Formula  Space group  System  Method  Remark  Hole effective mass (harmonic mean over directions) [mₑ]
CsAlF4  I-4m2  -  rSCAN  -  5.123
Pt₂Ti₂SiGe  P4̄m2  superlattice with a 2 + 2 repeat  DFT-LDA  -  0.694
PbSnS₂  P2₁/m  superlattice with a 4 + 4 repeat  rev-vdW-DF2  -  0.326
NbN  I4₁md  -  SCAN  -  0.848
SiGe  P6̄m2  -  DFT (PBEsol)  doubtful: the gap is so narrow that the bands may be inverted  0.172
PbSnSTe  Pm  superlattice with a 1 + 1 repeat  r2SCAN meta-GGA  doubtful  0.191
Sn₂SiGeC₄  P3m1  superlattice with a 1 + 1 repeat  GLLB-SC  -  0.376
Hf₂SiGeO₈  Cmmm  superlattice with a 1 + 1 repeat  DFT (PBE)  -  1.692
h-ScN  -  -  r2SCAN meta-GGA  -  0.349
PtK₂SeS  Pmmn  superlattice with a 2 + 2 repeat  DFT-LDA  -  1.354
SnSSe  I2₁2₁2₁  -  DFT (PBE)  doubtful  0.640
GaInSeS  P2₁  superlattice with a 2 + 2 repeat  DFT (PBEsol)  -  0.424
CsAgO  Cmcm  -  r2SCAN+D3(BJ)  -  0.708
Sn₂ZrHfO₈  P1̄  superlattice with a 1 + 1 repeat  r2SCAN meta-GGA  -  1.715
InYAg₂Te₄  P222₁  superlattice with a 2 + 2 repeat  DFT-LDA  -  0.373
CdPbSeS  R3m  -  DFT (PBEsol)  -  0.404
InScB₂O₆  R3̄  superlattice with a 1 + 1 repeat  DFT (PBEsol)  -  1.504
GaAlN₂  Pmn2₁  superlattice with a 4 + 4 repeat  DFT (PBE)  -  0.560
HfSiO₄  P2₁/c  -  DFT (PBE)  -  2.177
orthorhombic CaBr₂  -  -  r2SCAN meta-GGA  doubtful  1.266
Al₂In₂AsP₂Sb  Pm  -  DFT (PBEsol)  -  0.139
Cu₂RbCsS₄  C2/m  superlattice with a 2 + 2 repeat  r2SCAN meta-GGA  doubtful  3.582
Sn₂RbCsBr₆  P4/mmm  superlattice with a 1 + 1 repeat  PBE+D3(BJ)  -  0.040
Ga₂O₃  Cmc2₁  -  GLLB-SC  -  2.365